Simulation summary

Formula, Space group, System, Functional, Remark, Energy of the lowest plasmon for the best-conducting or the mean polarisation [eV]
Fe13 Ga3, "Amm2, #38", -, "r²SCAN, for the best-conducting or the mean polarisation", above a zero of ε1 at 6.04 eV that is too damped to count, 16.35
Bi2 Pd3 S2, "I2_13, #199", -, "r²SCAN, for the best-conducting or the mean polarisation", above a zero of ε1 at 0.67 eV that is too damped to count, 18.43
Ho3 Sn1 Te2, "Immm, #71", -, "r²SCAN, for the best-conducting or the mean polarisation", above a zero of ε1 at 1.06 eV that is too damped to count, 15.82
Bi3 Sc4 Se1, "R-3m, #166", -, "r²SCAN, for the best-conducting or the mean polarisation", above a zero of ε1 at 0.75 eV that is too damped to count, 15.72
As1 Ni7, "Fm-3m, #225", -, "r²SCAN, for the best-conducting or the mean polarisation", -, 17.12
S7 Sc5, "C2/m, #12", "wavelength: 633, thickness: 10", "PBEsol, for the best-conducting or the mean polarisation", above a zero of ε1 at 0.95 eV that is too damped to count, 18.97
Nb1 Ni1 P2, "Pnma, #62", -, "r²SCAN, for the best-conducting or the mean polarisation", above a zero of ε1 at 0.54 eV that is too damped to count, 21.81
Bi1 Pt2 Sc5, "I4/mcm, #140", -, "r²SCAN, for the best-conducting or the mean polarisation", above a zero of ε1 at 0.79 eV that is too damped to count, 13.19
Au3 Ta1, "I4/mmm, #139", -, "r²SCAN, for the best-conducting or the mean polarisation", above a zero of ε1 at 1.34 eV that is too damped to count, 12.10
NiAs-type IrSn, P63/mmc, -, "r²SCAN, for the best-conducting or the mean polarisation", above a zero of ε1 at 1.33 eV that is too damped to count, 16.29
Sc6O, P-31m, -, "r²SCAN+rVV10, for the best-conducting or the mean polarisation", above a zero of ε1 at 0.16 eV that is too damped to count, 12.91
Sc3Rh4, R-3, -, "r²SCAN+rVV10, for the best-conducting or the mean polarisation", above a zero of ε1 at 2.28 eV that is too damped to count, 10.62
Nb3 Se4, "P6_3/m, #176", -, "r²SCAN+D4, for the best-conducting or the mean polarisation", above a zero of ε1 at 0.75 eV that is too damped to count, 20.70
Ge1 Sc4 Se3, "I4/mmm, #139", -, "r²SCAN, for the best-conducting or the mean polarisation", above a zero of ε1 at 1.33 eV that is too damped to count, 18.26
Hf4 N4 Ta1, "I4/m, #87", -, "r²SCAN+rVV10, for the best-conducting or the mean polarisation", above a zero of ε1 at 0.56 eV that is too damped to count, 19.63
In3 Ir2 Y3, "P-62m, #189", -, "r²SCAN, for the best-conducting or the mean polarisation", above a zero of ε1 at 2.89 eV that is too damped to count, 13.98
hafnium indium carbide MAX phase, -, -, "r²SCAN+rVV10, for the best-conducting or the mean polarisation", above a zero of ε1 at 1.40 eV that is too damped to count, 15.58
Ga2 Mg1 Zr1, "P4/mmm, #123", -, "r²SCAN, for the best-conducting or the mean polarisation", above a zero of ε1 at 1.29 eV that is too damped to count, 14.98
NbIrGe, Pnma, -, "r²SCAN, for the best-conducting or the mean polarisation", above a zero of ε1 at 0.19 eV that is too damped to count, 22.43
rock-salt ZrSe, Fm-3m, -, "r²SCAN, for the best-conducting or the mean polarisation", -, 3.65
C2 Hf3 N1, "Immm, #71", "wavelength: 555, thickness: 200", "PBEsol, for the best-conducting or the mean polarisation", above a zero of ε1 at 1.69 eV that is too damped to count, 21.15
S3 Tb4 Te1, "P6_3/mmc, #194", -, "r²SCAN+rVV10, for the best-conducting or the mean polarisation", above a zero of ε1 at 2.89 eV that is too damped to count, 17.89
rocksalt scandium arsenide, -, -, "r²SCAN, for the best-conducting or the mean polarisation", -, 0.63
Al2 Cu1 Mn1, "P4/mmm, #123", -, "r²SCAN, for the best-conducting or the mean polarisation", above a zero of ε1 at 1.76 eV that is too damped to count, 17.63